DFT results

[DFT-PBEsol] Hg2SSe3TeZn3 [Pm]: ΔE_mix vs. R3m Hg2Zn3Se4Te and R3m Hg2Zn3S4Te = 2.140 meV atom⁻¹
[DFT-HSE06] Hg2S3SeTeZn3 [Pm] (remark: doubtful: it includes the strain energy of another functional's geometry): ΔE_mix vs. R3m Hg2Zn3Se4Te and R3m Hg2Zn3S4Te = -0.905 meV atom⁻¹